Simulation summary

Task: estimate the DD-RSH-CAM result for I on Ge's site in GeSi3 (P-4m2) (an ordered alloy).
Answer: distance from the I atom to its nearest neighbour, Si (charge +1) 2.71 Å, displacement of the I atom from the lattice site (charge +1) 0.09 Å, distance from the I atom to its nearest neighbour, Si (charge 0) 2.69 Å and displacement of the I atom from the lattice site (charge 0) 0.28 Å

Task: estimate the HSE06 result for I on Ge's site in zinc-blende GeSi (F-43m).
Answer: distance from the I atom to its nearest neighbour, Si (charge -1) 2.62 Å and displacement of the I atom from the lattice site (charge -1) 0.12 Å